DFT results

Crystal, Space group, Functional, Volume per atom [Å³/atom]
ZnHgAs4, Pc, HSEsol, 25